First-principles data

Compound	Case	Method	Remark	Result
C on Si's site near the interface of nitrided SiO2 on the polar faces of 4H-SiC	0.9 Å into the amorphous SiO2 from interface 2, the C face, (000-1), of 4H-SiC against nitrided SiO2, at a site bonded to 1 C + 3 O	hybrid DFT (HSE06)	one site in one model; one charge is only metastable; includes a wider rearrangement of the stack; its depth differs with its charge; this method missed its lab check	(0/-1) charge transition level above the VBM of amorphous SiO2 6.77 eV; (0/-1) charge transition level below the CBM of amorphous SiO2 0.70 eV; defect level (0/-2) above E_V of 4H-SiC 3.49 eV; 0/-2 charge-transition level with respect to the 4H-SiC CBM, positive below it -0.36 eV; (0/-2) charge transition level above the VBM of amorphous SiO2 5.77 eV; (0/-2) charge transition level below the CBM of amorphous SiO2 1.71 eV
an O vacancy near the interface of SiO2 on the polar faces of Al0.25Ga0.75N	4.4 Å into the amorphous SiO2 from interface 1, the metal face, (0001), of Al0.25Ga0.75N against SiO2, at a site bonded to 2 Si	hybrid DFT (HSE06)	one site in one model; includes a wider rearrangement of the stack; not converged with the cell's size; this method missed its lab check	(+1/0) charge transition level above the VBM of amorphous SiO2 4.16 eV; (+1/0) charge transition level below the CBM of amorphous SiO2 3.31 eV